First-principles data

Within r²SCAN molecular dynamics, the recoil ejection of MoCl from the surface of initially bare Mo(110), then modified (added Cl: 1.2 per nm²) (kick along the outward normal to the group MoCl as a whole with ligands that it shared with its neighbours, which has 10 Mo-Mo and 2 Cl-Mo bonds to the surface and whose Mo lies 1.92 Å below the highest atom, 0.84 nm² cell at 0 K, one trajectory after a recoil of 9.083 eV) is found to have an increase in potential energy at t = 155.69 fs of 7.43 eV, an increase in potential energy at t = 204.81 fs of 7.74 eV and an increase in potential energy at t = 276.26 fs of 8.16 eV.
CH3C(O)CHCCCH(a) → CH2C(O)CHCCCH(a) + H(a) on the Rh(100) facet was studied in rev-vdW-DF2, where its d(C–H) at the transition state for the bond being cleaved equals 1.46 angstrom, its magnitude of the imaginary vibrational wavenumber at the saddle point, slab kept rigid equals 719 1/cm, its q_Bader(ads) at the TS equals -0.79 e and its ΔZPE‡ (forward) equals -0.14 eV.
Within ωB97X-D3(BJ), the product complex of the gas-phase abstraction Co(tmeda)Cl2 + NH2 → Co(CH3N(CH2)CH2CH2N(CH3)CH3)Cl2 + NH3 (triplet; tmeda: tetramethylethylenediamine) (remark: spin-contaminated) is found to have a scissile C–H bond distance of 3.20 angstrom, a Mayer bond order of the C–H bond broken in the reaction of 0.00, a N–H distance (bond formed in the reaction) of 1.01 angstrom and a nitrogen-hydrogen bond order from Mayer analysis for the bond that the reaction forms of 0.97.
the elementary step cyclo[C(CH2CH3)(SiH)CHCHCHCH]* → C5H4Et* + SiH* on the CoSi2(110) surface terminated by both cobalt and silicon was studied in rev-vdW-DF2 (remark: not checked against measurements), where its reaction energy E_rxn, non-interacting separate adsorbates equals -0.44 eV.